DFT results

TaNb₂Pt₃ intermetallic [P4/mmm] by PBEsol → C33 444.2 GPa, C44 165.9 GPa, intraband plasma frequency ωp (isotropic average) 6.490 eV, ab-plane unscreened plasma frequency 6.735 eV, c-axis unscreened plasma energy 5.971 eV, direction-averaged ρλ 8.340 10⁻¹⁶ Ω m²
lithium indium aluminum selenide Li₂InAlSe₄ [I4̄] by vdW-DF3-opt2 → electron effective mass m* 0.25 m_e
NaAlGeO4 [I-4], on the lattice of NaGaGeO4 by SCAN+rVV10 → theoretical energy band gap 4.63 eV
Y₃Cu₂Ag intermetallic [P4/mmm] by r2SCAN → ρ 6.381 g/cm^3, mean nearest-neighbour distance 3.024 angstrom, lattice constant a 3.509 angstrom, c-axis length 10.60 angstrom, mean Cu-site bond distance (CN = 8) 3.010 angstrom
RbK4CuO2S [P4/mmm] by HSE06 (remark: without LO-TO splitting) → highest Γ-point phonon frequency 635 cm⁻¹
BaFeRhP2 [I-4m2], +0.5% uniaxial strain along [001] by PET-OMat-S (machine-learned potential) → volume per atom 19.3 Å3/atom
Ni₂GaAl intermetallic [P6₃/mmc] by r2SCAN → volume per atom 12.7 Å3/atom
W2IrNi [Pmm2], -3% uniaxial strain along [100] by PET-OMat-S (machine-learned potential) → elastic strain energy 17.64 meV atom⁻¹, axial stress under uniaxial loading (tensile positive) -14.00 GPa
barium manganese tungsten oxide BaMnWO₆ [P312], uniaxial strain ∥ [112̄0]: +2% by HSE06 → c-axis length 5.711 angstrom, ρ 6.030 g/cm^3, mean nearest-neighbour distance 1.987 angstrom, minimum first-shell coordination distance d_min of Ba 2.690 angstrom, maximum first-shell bond length around barium 2.706 angstrom, strain averaged over the two transverse directions -0.689 %
Cd₃Zn₂S₄Se [R3m], uniaxial strain ∥ [112̄0]: -0.5% by HSE06 → theoretical minimum direct band gap 1.712 eV, elastic strain energy 0.112 meV atom⁻¹, axial stress under uniaxial loading (tensile positive) -0.304 GPa
TiPt intermetallic [P2₁/m] by LDA (remark: doubtful: it includes the strain energy of another functional's geometry) → formation enthalpy -0.98 eV/atom
Ti₂PtAu intermetallic [P4/mmm], lattice parameters set to Ti₂PtPd values by r2SCAN (remark: doubtful) → intraband plasma frequency ωp (isotropic average) 5.587 eV, ab-plane unscreened plasma frequency 5.349 eV, c-axis unscreened plasma energy 6.035 eV, direction-averaged ρλ 8.119 10⁻¹⁶ Ω m², ρλ figure of merit for basal-plane transport 8.411 10⁻¹⁶ Ω m², ρλ product along [001] 7.593 10⁻¹⁶ Ω m²